compound, symmetry, method, result
ε-Ag3Sn, Pmmn, r2SCAN meta-GGA, plasma frequency 6.49 eV; rms Fermi velocity 10.9 ×10⁵ m/s; resistivity times mean free path 13.1 ×10⁻¹⁶ Ω m²; lowest plasma frequency 6.07 eV; highest plasma frequency 7.02 eV; resistivity times mean free path along best axis 11.8 ×10⁻¹⁶ Ω m²
In₃ZnNi₁₂, P4/mmm, r2SCAN meta-GGA, plasma frequency 4.14 eV; rms Fermi velocity 3.60 ×10⁵ m/s; resistivity times mean free path 12.4 ×10⁻¹⁶ Ω m²; lowest plasma frequency 3.69 eV; highest plasma frequency 4.34 eV; resistivity times mean free path along best axis 11.1 ×10⁻¹⁶ Ω m²
CuRuSr₂N, P4/mmm, r2SCAN meta-GGA, plasma frequency 4.39 eV; rms Fermi velocity 6.62 ×10⁵ m/s; resistivity times mean free path 17.6 ×10⁻¹⁶ Ω m²; lowest plasma frequency 2.32 eV; highest plasma frequency 6.86 eV; resistivity times mean free path along best axis 7.44 ×10⁻¹⁶ Ω m²
PdAu, C2/m, r2SCAN meta-GGA, plasma frequency 5.50 eV; rms Fermi velocity 5.97 ×10⁵ m/s; resistivity times mean free path 11.8 ×10⁻¹⁶ Ω m²; lowest plasma frequency 5.04 eV; highest plasma frequency 5.78 eV; resistivity times mean free path along best axis 9.74 ×10⁻¹⁶ Ω m²
PbInBa₂P, P2₁/m, r²SCAN+rVV10, plasma frequency 0.33 eV; rms Fermi velocity 2.63 ×10⁵ m/s; lowest plasma frequency 0.16 eV; highest plasma frequency 0.50 eV; resistivity times mean free path along best axis 722 ×10⁻¹⁶ Ω m²
Th₂CP, R-3m, r2SCAN meta-GGA, plasma frequency 3.94 eV; rms Fermi velocity 5.65 ×10⁵ m/s; resistivity times mean free path 18.4 ×10⁻¹⁶ Ω m²; lowest plasma frequency 3.87 eV; highest plasma frequency 3.97 eV; resistivity times mean free path along best axis 18.2 ×10⁻¹⁶ Ω m²
Al₂Ga₈Ag₃, C2/m, r2SCAN meta-GGA, plasma frequency 5.69 eV; rms Fermi velocity 8.34 ×10⁵ m/s; resistivity times mean free path 13.6 ×10⁻¹⁶ Ω m²; lowest plasma frequency 5.09 eV; highest plasma frequency 6.46 eV; resistivity times mean free path along best axis 11.0 ×10⁻¹⁶ Ω m²
IrCo₂Hf₂, P4/mbm, r2SCAN meta-GGA, plasma frequency 3.35 eV; rms Fermi velocity 3.01 ×10⁵ m/s; resistivity times mean free path 14.6 ×10⁻¹⁶ Ω m²; lowest plasma frequency 2.84 eV; highest plasma frequency 4.18 eV; resistivity times mean free path along best axis 11.1 ×10⁻¹⁶ Ω m²
GaZn₅Au₆, Cmmm, r2SCAN meta-GGA, plasma frequency 8.37 eV; rms Fermi velocity 13.8 ×10⁵ m/s; resistivity times mean free path 9.94 ×10⁻¹⁶ Ω m²; lowest plasma frequency 8.22 eV; highest plasma frequency 8.64 eV; resistivity times mean free path along best axis 9.28 ×10⁻¹⁶ Ω m²
WP2, Cmc21, r2SCAN meta-GGA, plasma frequency 2.40 eV; rms Fermi velocity 4.32 ×10⁵ m/s; resistivity times mean free path 41.4 ×10⁻¹⁶ Ω m²; lowest plasma frequency 2.05 eV; highest plasma frequency 2.63 eV; resistivity times mean free path along best axis 30.7 ×10⁻¹⁶ Ω m²
Al₇Au₄Y₃, C2/m, r2SCAN meta-GGA, plasma frequency 3.63 eV; rms Fermi velocity 6.02 ×10⁵ m/s; resistivity times mean free path 23.6 ×10⁻¹⁶ Ω m²; lowest plasma frequency 2.59 eV; highest plasma frequency 4.59 eV; resistivity times mean free path along best axis 14.9 ×10⁻¹⁶ Ω m²
Bi₂PdRh, P-3m1, r2SCAN meta-GGA, plasma frequency 6.29 eV; rms Fermi velocity 7.61 ×10⁵ m/s; resistivity times mean free path 9.92 ×10⁻¹⁶ Ω m²; lowest plasma frequency 5.37 eV; highest plasma frequency 6.70 eV; resistivity times mean free path along best axis 8.83 ×10⁻¹⁶ Ω m²